* La9In3N2 [P-3m1], S_N center, 1 in 4: r²SCAN unit-cell edge length a 7.353 Å, unit cell dimension c 9.019 Å, average nearest-neighbor distance at the 6-coordinate dopant site 2.755 Å, change in cell volume per atom 3.196 %
* Ti3Se [P1], S substituting for Se, 1 in 8: r²SCAN unit-cell edge length a 5.004 Å, unit-cell edge length b 7.600 Å, unit cell dimension c 7.596 Å, average nearest-neighbor distance at the 9-coordinate dopant site 2.560 Å, change in cell volume per atom -0.943 %
* stannite copper cadmium tin selenide: r²SCAN unit-cell edge length a 5.854 Å, unit cell dimension c 11.47 Å [experiment: a = 5.819 Å (tetragonal)]
* Sr4O3F2 [C2/m]: r²SCAN unit-cell edge length a 12.28 Å, unit-cell edge length b 3.632 Å, unit cell dimension c 9.286 Å, crystal density 4.233 g/cm3, average nearest-neighbor distance 2.487 Å, β angle of the conventional unit cell 124.2 °
* Cu3SbSe4 [I-42m]: r²SCAN unit-cell edge length a 5.661 Å, unit cell dimension c 11.30 Å [experiment: a = 5.654, c = 11.256 Å (tetragonal)]
* VCo2Si3 [R3m], Pt substituting for Co (next to 7 Si and 1 V), 1 in 8: r²SCAN unit-cell edge length a 3.780 Å, unit cell dimension c 19.22 Å, average nearest-neighbor distance at the 8-coordinate dopant site 2.476 Å, change in cell volume per atom 2.764 %
* IrSn2 [Fm-3m], Nb substituting for Sn, 1 in 16: r²SCAN unit-cell edge length a 6.348 Å, average nearest-neighbor distance at the 4-coordinate dopant site 2.632 Å, change in cell volume per atom -0.621 %
* baddeleyite (zirconia), Lu_Zr center, 6.25% Lu: r²SCAN unit-cell edge length a 5.191 Å, unit-cell edge length b 5.224 Å, unit cell dimension c 5.339 Å, average nearest-neighbor distance at the 7-coordinate dopant site 2.240 Å, change in cell volume per atom 0.766 %
* La6Ag5Al [Cmmm]: r²SCAN unit-cell edge length a 5.367 Å, unit-cell edge length b 16.17 Å, unit cell dimension c 7.699 Å, crystal density 6.957 g/cm3, average nearest-neighbor distance 3.265 Å, minimum interatomic distance 3.206 Å
* Mo2Ga2C [P6_3/mmc], Si_Ga center, 1 in 16: r²SCAN unit-cell edge length a 3.047 Å, unit cell dimension c 17.89 Å, average nearest-neighbor distance at the 10-coordinate dopant site 2.853 Å, change in cell volume per atom -0.218 %
* Re3P4 [P-1]: r²SCAN unit-cell edge length a 3.030 Å, unit-cell edge length b 6.040 Å, unit cell dimension c 6.279 Å
* LaNiO3 [R-3c], Sc substituting for Ni, 1 in 8: r²SCAN unit-cell edge length a 5.496 Å, unit cell dimension c 13.17 Å, average nearest-neighbor distance at the 6-coordinate dopant site 2.041 Å, change in cell volume per atom 1.978 %
* zinc blende cadmium sulfide [F-43m], I_S center, 6.25% I: r²SCAN unit-cell edge length a 5.947 Å, average nearest-neighbor distance at the 4-coordinate dopant site 3.004 Å, change in cell volume per atom 3.571 %
* EuPt4In [F-43m], Sr_Eu center, 1 in 4: PBEsol unit-cell edge length a 7.591 Å, average nearest-neighbor distance at the 16-coordinate dopant site 3.199 Å, change in cell volume per atom 0.475 %
* Ga2AlAs3 [C2]: r²SCAN unit-cell edge length a 12.68 Å, unit-cell edge length b 5.670 Å, unit cell dimension c 8.017 Å
* Au4InBiSb2 [I4/mmm], Pb_Bi center, 1 in 4: r²SCAN unit-cell edge length a 5.742 Å, unit cell dimension c 11.48 Å, average nearest-neighbor distance at the 6-coordinate dopant site 2.902 Å, change in cell volume per atom -0.018 %
* Sn5Ge8C [Cm]: r²SCAN unit-cell edge length a 7.182 Å, unit-cell edge length b 4.147 Å, unit cell dimension c 23.87 Å
* w-BN [P63mc], Cl substituting for N, 4.17% Cl: r²SCAN (remark: doubtful: the cell's symmetry or starting geometry may have kept it from a lower structure) unit-cell edge length a 2.572 Å, unit cell dimension c 4.266 Å, average nearest-neighbor distance at the 4-coordinate dopant site 1.867 Å, change in cell volume per atom 3.638 %
* Ga3Al4N3As4 [Imm2], Si_As center (site 2 of 4), 25% Si: r²SCAN unit-cell edge length a 3.560 Å, unit-cell edge length b 3.594 Å, unit cell dimension c 36.80 Å, average nearest-neighbor distance at the 4-coordinate dopant site 2.448 Å, change in cell volume per atom -0.409 %
* Nb2MoNi [P4/mmm], Ti_Nb center, 1 in 16: r²SCAN unit-cell edge length a 3.212 Å, unit cell dimension c 6.009 Å, average nearest-neighbor distance at the 14-coordinate dopant site 2.842 Å, change in cell volume per atom -0.265 %
* ZrNbMo [Imma], W_Mo center, 25% W: r²SCAN unit-cell edge length a 5.369 Å, unit-cell edge length b 5.577 Å, unit cell dimension c 7.697 Å, average nearest-neighbor distance at the 6-coordinate dopant site 2.725 Å, change in cell volume per atom 0.167 %
* Y5Ge3 [P63/mcm], Ga substituting for Ge, 1 in 12: r²SCAN unit-cell edge length a 8.498 Å, unit cell dimension c 6.468 Å, average nearest-neighbor distance at the 11-coordinate dopant site 3.231 Å, change in cell volume per atom 0.435 %
* Fe2Co3Pt2Ni [C2], B_Ni center, 1 in 4: PBEsol unit-cell edge length a 5.180 Å, unit-cell edge length b 5.182 Å, unit cell dimension c 7.503 Å, average nearest-neighbor distance at the 12-coordinate dopant site 2.537 Å, change in cell volume per atom -0.998 %
* YNb2Ru3 [P4/mmm]: r²SCAN unit-cell edge length a 3.163 Å, unit cell dimension c 10.36 Å, crystal density 9.260 g/cm3, average nearest-neighbor distance 2.734 Å, minimum interatomic distance 2.633 Å
* Zr4NbC4, thin film exposing the (001) face, about 9 Å thick (on the ordered crystal's own axes): PBEsol unit-cell edge length a 7.271 Å, average nearest-neighbor distance 2.210 Å, height difference Δz between the highest and lowest atoms 7.036 Å
* K3H2GeNO3 [P-1]: HSE06 unit-cell edge length a 6.412 Å, unit-cell edge length b 6.727 Å, unit cell dimension c 7.219 Å
* breyite (CaSiO3) [P-1], Sb substituting for Si (site 1 of 3), 1 in 6: HSE06 unit-cell edge length a 6.697 Å, unit-cell edge length b 6.833 Å, unit cell dimension c 9.332 Å, average nearest-neighbor distance at the 4-coordinate dopant site 1.959 Å, change in cell volume per atom 3.781 %
* Ni2CuAl [Pmmm]: r²SCAN unit-cell edge length a 2.701 Å, unit-cell edge length b 3.160 Å, unit cell dimension c 5.282 Å, crystal density 7.659 g/cm3, average nearest-neighbor distance 2.462 Å, minimum interatomic distance 2.462 Å
* Zn3Se2Te [Imm2], I_Se center, 1 in 10: r²SCAN unit-cell edge length a 4.194 Å, unit-cell edge length b 12.43 Å, unit cell dimension c 5.869 Å, average nearest-neighbor distance at the 4-coordinate dopant site 2.847 Å, change in cell volume per atom 3.719 %
* TiSSe, two-dimensional (2D) nanosheet: PBEsol unit-cell edge length a 3.415 Å, height difference Δz between the highest and lowest atoms 2.963 Å
* Zr5Sn3P [P63/mcm]: r²SCAN unit-cell edge length a 8.601 Å, unit cell dimension c 5.951 Å
* Sr2Zn4InAl3 [P-4m2]: r²SCAN unit-cell edge length a 4.374 Å, unit cell dimension c 11.19 Å